Computed values

## A-type La₂O₃, complex of a hafnium dopant on a lanthanum site and a hafnium dopant on a lanthanum site (Hf_La–Hf_La), charge +1, spin 1/2, about C1 symmetry, nucleus: Hf with 5 O at 2.02 to 2.12 Å, part of the defect and with the most spin
DD-PBE0 on HSE06 geometries results
remark: this charge is never the stable one
spin density integrated over the atom's Voronoi cell: 0.126 electrons

## the reaction Ir(MeCp)(cod)* → Ir(cod)* + (MeCp)* on Ir(111) precovered with 7.4 O per nm², 1.61 nm² cell, cod: 1,5-cyclooctadiene
rev-vdW-DF2 results
remark: this method missed its lab check on clean surfaces' barriers; any barrier to entering the layer is left out; DFT didn't follow the whole path
saddle-point energy with respect to the gaseous reactant: 0.16 eV

## the reaction Al(CH3)3* → Al(CH3)2* + CH3* on Ru(10-15) precovered with 5.9 Al per nm², 1.35 nm² cell
harmonic transition-state theory on rev-vdW-DF2 results
remark: this method missed its lab check on clean surfaces' barriers; an adsorbed state may be short-lived; it may split as it lands; no saddle, as the path falls straight to the products; may be too fast, as any rise to the separated fragments isn't counted; further bonds break past the saddle
log₁₀ of the forward rate constant k_f (s⁻¹) at 200 °C: 11.3
log₁₀ of the forward rate constant k_f (s⁻¹) at 300 °C: 11.6
log₁₀ of the forward rate constant k_f (s⁻¹) at 400 °C: 11.8

## pre-reactive complex for gas-phase ligand exchange between RuH₂Cl₂ and AlH₃ to form RuH₃Cl and AlH₂Cl, spin triplet
ωB97M-V//ωB97X-D3(BJ) results
remark: not checked against measurements
ΔH(298 K) relative to separated reactants: -77.4 kJ mol⁻¹

## 4H-SiC, complex of a vanadium dopant on a silicon site and a fluorine dopant on a carbon site, 4H polytype, charge 0, spin 1, on the hexagonal site of Si and the quasi-cubic site of C, about Cs symmetry, nucleus: Si with 4 C at 1.85 to 1.91 Å, 3.07 Å from the atom with the most spin, mean of 2 alike
HSE06 results
remark: the isotropic part lacks core polarization
Si-29 contact hyperfine constant: -11.7 MHz
anisotropic HF interaction constant b for ²⁹Si (defined by A∥ = a + 2b): -0.85 MHz

## MoP in P6̄m2, no. 187, freestanding 0.65 nm (112̄0) film, thickness: 4 atomic layers, adsorbate: O (ordered, top side only), coverage: 5.6 atoms/nm²
PBEsol on rescaled r2SCAN geometries results
remark: not checked against measurements
E_ads per O atom (vs. ½ O₂, negative = exothermic, ZPE excluded): -3.29 eV

## Si₂N₂O in Cmc2₁, no. 36, complex of a fluorine dopant on an oxygen site and an aluminum dopant on a silicon site (F_O–Al_Si), charge 0, C1 symmetry, atom: the defect's F, with 1 Si and 1 Al as neighbours
r2SCAN results
on-site force constant along the stiffest axis (all other atoms fixed): 23.2 eV/Å²
on-site force constant along the intermediate principal axis (all other atoms fixed): 5.45 eV/Å²
on-site force constant along the softest direction (all other atoms fixed): 3.36 eV/Å²

## hydroxyl-covered monoclinic HfO₂(1̄11) with OH densities of 2.3 nm⁻² (terminal) and 2.3 nm⁻² (bridging), O atom (bonded to C, and to Hf of the surface; accepting an H bond from O) of intact adsorbed 2,2,6,6-tetramethyl-3,5-heptanedione (enol), coverage 0.57 × 10¹⁴ cm⁻²
r2SCAN+rVV10 results
remark: at best metastable, as a reacted form is lower
oxygen–carbon bond length: 1.27 Å
adsorbate–substrate bond distance d(O–Hf): 2.31 Å
H-to-acceptor distance in the hydrogen bond received from oxygen: 1.73 Å
height h above the top non-H atom of the adsorbate-free slab: 0.7 Å

## β-Si₃N₄(0001) (NH₂: 6.0/nm², NH: 6.0/nm²), reaction N-H* + PO(OMe)3 → N-PO(OMe)2* + MeOH (first ligand exchange), in-plane supercell area of 1.50 nm²
r2SCAN+rVV10 results
remark: this method missed its lab check on barriers
barrier height ΔE‡ referenced to the adsorbed reactant state: 1.65 eV
ΔE_TS (vs. separated reactants): 0.96 eV
activation barrier for the reverse reaction, starting from the adsorbed products: 1.62 eV
largest energy rise from any state to any later state along the reaction coordinate, including product desorption: 1.65 eV

## perovskite (SrTiO₃)_8 containing 3 Sr-site Nd and 3 Ti-site Al, SG P1, 1 SQS cell, unstressed, pc axes a ≤ b ≤ c
r2SCAN+rVV10 results
remark: not checked against measurements; the cell is polar, so this may be a frozen ferroelectric's response; omits the quantum motion that keeps real SrTiO3 non-polar; includes local shifts around the defects
ionic contribution to the polarization based on formal charges: 2.6 μC/cm2

## the first transition state in the aqueous cleavage of the Si-O bond of Si(OH)3-OB(OH)3⁻ (a cluster model of borosilicate glass) by H2F3⁻, 3 further explicit waters, etchant at 1 mol/L, associative path; at this point: Si-F forms
ωB97M-V/SMD//B3LYP-D4 results
remark: continuum solvation is poor at so high a charge
Wiberg bond index (WBI) for the Si-O bond to the departing group: 0.72
intrinsic atomic orbital (IAO) charge on the Si center: 1.90 e
intrinsic atomic orbital (IAO) charge of the departing oxygen: -0.92 e
WBI(Si–F, forming): 0.24

## reaction Ti(N(CH3)2)2Cl2(g) + 8 SiH2I2(g) → TiSi2(s) + 4 SiI4(g) + 2 CH3NCH2(g) + 2 SiH3Cl(g) + 6 H2(g)
RPBE//rev-vdW-DF2 results
remark: this method missed its lab check, putting depositions too far uphill
reaction energy from total electronic energies: 3.19 eV
Δ_rG at 200 °C, p_i = 1 bar for every gas: 0.51 eV
Δ_rG at 300 °C, p_i = 1 bar for every gas: 0.05 eV
Δ_rG at 400 °C, p_i = 1 bar for every gas: -0.42 eV

## AlN(0001) with 3 F per 4 outermost Al atoms, ligand transfer F* + Hacac → acac* + HF, which hands acac to a top Al atom (originally bonded to 3 N and 3 F), surface area of 1.33 nm² per cell
RPBE//r2SCAN+rVV10 results
remark: r2SCAN+rVV10 missed its lab check on barriers; a bond has opened before the start, over an unknown barrier; other bonds change too; the barrier may be largely the molecule's release from another site; the polar slab has an unscreened field; the product has a lower form
maximum energy climb along the path through desorption, from any state to a later one: 1.16 eV

## interstitial S in the subsurface of Si-terminated NbSi₂(101̄2), 1.0 S nm⁻², minimum-energy site for 2.15 Å ≤ depth ≤ 4.3 Å
rev-vdW-DF2 results
remark: metastable, as a structure with a displaced host atom lies over 1 eV lower
Δr_max (host atoms): 0.83 Å
deformation energy E_def of the host lattice: 3.97 eV

## HfO₂ (polar orthorhombic, No. 29) doped with Si and Ti on 3.12% and 3.12% of the cation sites respectively, zero stress, single Hf₃₀SiTiO₆₄ SQS cell, homogeneous polarization switching with polar and spacer layers interchanged
PBEsol results
remark: not checked against measurements
polarization switching barrier: 51.3 meV per formula unit
energy of the polarization-reversed state with respect to the starting state, for a fixed dopant arrangement: -0.4 meV per formula unit
spontaneous polarization P_s (half the switched charge along c): 48.6 μC/cm2

## a-In-Ga-O (cation ratio In:Ga = 1:5), Ga atom (bonded to 4 O; 3.92 Å from the defect) at an O vacancy holding one H (charge +1; as H on metal; the missing O was bonded to 3 Ga; nearest metals Ga at 1.9 Å, Ga at 2.2 Å, Ga at 2.5 Å, Ga at 3.4 Å and Ga at 3.4 Å)
HSE06 on r2SCAN geometries results
remark: such values missed their lab check; a learned potential made the glass; includes a lasting rearrangement of the glass
⁷¹Ga quadrupolar coupling constant C_Q: -23.3 MHz